DFT results

orthorhombic AlIn5P6 (space group Pmm2), neutral V_P center (site 3 of 4), 24-site supercell, all Δμ = 0 relative to the elemental phases by DFT-PBEsol -> E_form 2.4 eV
monoclinic NbPtS8Sn2 (space group P2/m) by rVV10 -> wavenumber of the lowest-lying optical phonon at the Brillouin zone centre (negative if imaginary) -70.23 cm⁻¹
monoclinic As5In7Sb2 (space group C2/m), Sn_Sb center, 1 out of 4 by HSE03 -> near-Fermi-level density of states (DOS, window half-width ≈ 0.4 eV) 0.445 states/eV per atom
Hg4BiS2Cl5 (space group P21), Zn substituting for Hg (site 2 of 4), 1 in 8 by DFT-HSE06 (remark: doubtful: it includes the strain energy of another functional's geometry) -> substitution energy -1.2 eV
monoclinic CuPtZn3(001) slab (space group C2/c), 8.7 Å thick film by PET-OMat-S (machine-learned potential) -> E_surf 0.9 J/m2
rhombohedral CdHg3MgS5 (space group R3m) by DFT-PBEsol (remark: without LO-TO splitting) -> highest phonon wavenumber at q = 0 (without LO–TO splitting) 352 cm⁻¹
hexagonal AuCuPt2 (space group P63/mmc) by PET-MAD-S 1.6 (machine-learned potential) -> elastic stiffness coefficient c44 40.91 GPa, Poisson's ratio from the Hill-averaged bulk and shear moduli 0.359, polycrystalline longitudinal sound velocity 3.932 km s⁻¹, transverse wave speed cT in a polycrystalline solid 1.844 km s⁻¹, θD from the mean sound velocity 250.4 K
monoclinic HfSSe3Ti (space group C2/m), 2D form, layer count 1 by SOGGA -> near-Fermi-level density of states (DOS, window half-width ≈ 0.2 eV) 0.155 states/eV per atom
orthorhombic HfO8TiZr2 (space group C222) by DFT-PBEsol -> ΔHf -3.4 eV atom⁻¹
monoclinic BiInS2 (space group C2/m) by r2SCAN+SOC -> near-Fermi-level density of states (DOS, window half-width ≈ 0.2 eV) 0.169 states/eV per atom
Mg2NbIr (space group F-43m), (110) surface, 4.5 Å film by DFT-PBEsol -> E_surf 1.5 J/m2
cubic O6SeSr2Zn (space group Fm-3m) by MACE-MPA-0 (machine-learned potential) -> GH 71.18 GPa, aggregate Young's modulus Y (VRH) 180.3 GPa, elastic stiffness coefficient c11 198.3 GPa, elastic stiffness coefficient c12 94.23 GPa, elastic stiffness coefficient c44 87.77 GPa, maximum phonon frequency at Γ (simulation cell) 650.3 cm⁻¹
InSb3Se6 (space group P21/m), (010) surface, 6.1 Å film by HSEsol (remark: doubtful) -> computed minimum direct band gap 0.730 eV
double perovskite AlO6Sr2Ta (space group Fm-3m), Lu_Sr center, 1 out of 8 by DFT-r2SCAN -> substitution energy 2.1 eV
V3AsN (space group Cmcm), P substituting for N, 1 in 6 by DFT-HSE06 (remark: doubtful: the cell isn't fully relaxed) -> near-Fermi-level density of states (DOS, window half-width ≈ 0.4 eV) 0.499 states/eV per atom
BaSr2Pd (space group Cmcm), Hf substituting for Sr, 1 in 12 by DFT-r2SCAN -> near-Fermi-level density of states (DOS, window half-width ≈ 0.4 eV) 0.863 states/eV per atom